First-principles data

According to r2SCAN, trigonal CdGe2I6 (P-31m, No. 162) has an electronic permittivity by r2SCAN of 6.22.
At the r2SCAN level, pyrochlore cadmium pyroantimonate shows an electronic permittivity by r2SCAN of 4.20.